Computed values

## CO* on Ir(111) at a CO precoverage of 7.8 nm⁻², supercell area of 1.03 nm²
rev-vdW-DF2 results
remark: the layer rearranges into a higher form than its reference, and a lower one may exist
shortest C-Ir distance (adsorbate C, surface Ir): 1.85 Å
C–O bond distance in the adsorbate: 1.16 Å

## CH3 adsorbed on the (110) face of IrAl terminated by both aluminum and iridium and already bearing 15.6 iridium adatoms per square nanometer, supercell area of 1.02 nm²
rev-vdW-DF2 results
remark: an adsorbed state may be short-lived
shortest C-Ir distance (adsorbate C, surface Ir): 2.06 Å
C–H bond distance in the adsorbate: 1.10 Å